Calculated properties

According to r²SCAN on HSE06 geometries, a nearest-neighbor O_C–Mg_Si pair in 4H-silicon carbide (4H polytype, charge +1, spin 1/2, on the hexagonal site of C and the quasi-cubic site of Si, about C1 symmetry, nucleus: C with 3 Si at 1.85 to 1.86 Å and 1 Mg at 2.16 Å, with the most spin) (remark: in a test radical the isotropic part was over 25% off the all-electron value) has an isotropic HFCC for ¹³C of 66.8 MHz and a ¹³C anisotropic hyperfine parameter b (A∥ = a + 2b) of 44.2 MHz.
At the PBEsol on HSE06 geometries level, a nearest-neighbor V_C–Ge_C pair in diamond (carbon) (charge +1, spin 1/2, about C2h symmetry, nucleus: C with 4 C at 1.54 to 1.56 Å, 2.46 Å from the atom with the most spin, mean of 2 alike) shows an isotropic HFCC for ¹³C of 7.67 MHz, a ¹³C anisotropic hyperfine parameter b (A∥ = a + 2b) of 2.15 MHz and a spin density integrated over the atom's Voronoi cell of 0.015 electrons.